calcium ferrite-type CaAl2O4(100) slab / r2SCAN meta-GGA / surface energy: 1.45 J m⁻²
ScZr2Ga2 intermetallic in #127, (111) surface plane / r2SCAN meta-GGA / surface energy: 1.77 J m⁻²
hafnium iridium nitride Hf2IrN2 in #139, (110) surface plane / r2SCAN meta-GGA / surface energy: 1.68 J m⁻²
Tl2MgSnTe4 in I-42m, (100) surface / r2SCAN+rVV10 / surface energy: 0.31 J m⁻²
magnesium mercury telluride MgHg2Te3 in #44, (100) surface plane / r2SCAN+rVV10 / surface energy: 0.33 J m⁻²
CuSiAsS(11-20) slab in #160 / r2SCAN+rVV10 / surface energy: 0.79 J m⁻²
Ba3IrO5 in Immm, (011) surface / r2SCAN meta-GGA / surface energy: 0.71 J m⁻²
vanadium iron germanide VFe6Ge in #166, (01-15) surface plane / r2SCAN meta-GGA / surface energy: 2.27 J m⁻²
cubic aluminum antimonide(210) slab / r2SCAN meta-GGA / surface energy: 0.87 J m⁻²
Mn6CoRu intermetallic in #65, (100) surface plane / r2SCAN meta-GGA / surface energy: 2.00 J m⁻²
S in R-3, (13-41) surface / r2SCAN+rVV10 / surface energy: 0.19 J m⁻²
manganese cobalt arsenide MnCoAs in #62, (101) surface plane / r2SCAN meta-GGA / surface energy: 1.29 J m⁻²
Ba3Ag3In intermetallic in #63, (001) surface plane / r2SCAN meta-GGA / surface energy: 0.46 J m⁻²
gallium aluminum phosphide Ga3AlP4 in #215, (310) surface plane / r2SCAN+rVV10 / surface energy: 1.31 J m⁻²
Ga4SbAs3(100) slab in #215 / r2SCAN+rVV10 / surface energy: 0.99 J m⁻²
CaAc2Ge2 in P4/mbm, (301) surface / r2SCAN+rVV10 / surface energy: 1.13 J m⁻²
Ta5V in Cmmm, (151) surface / r2SCAN meta-GGA / surface energy: 2.75 J m⁻²
Na2SO3 in P-3, (0001) surface / r2SCAN meta-GGA (remark: may be polar) / surface energy: 0.80 J m⁻²
aluminum tantalate (AlTaO4) in #12, (010) surface plane / r2SCAN meta-GGA / surface energy: 1.14 J m⁻²
CaBa2C6O6N6(01-15) slab in #148 / r2SCAN meta-GGA / surface energy: 0.43 J m⁻²
NdCd4O10B3(001) slab in #8 / r2SCAN meta-GGA / surface energy: 0.90 J m⁻²
nickel metasilicate (NiSiO3) in #15, (010) surface plane / r2SCAN+U / surface energy: 1.22 J m⁻²
TaZnAl intermetallic in #38, (013) surface plane / r2SCAN meta-GGA / surface energy: 2.17 J m⁻²
Nb4Cr2Si5 in Ibam, (110) surface / r2SCAN meta-GGA / surface energy: 1.67 J m⁻²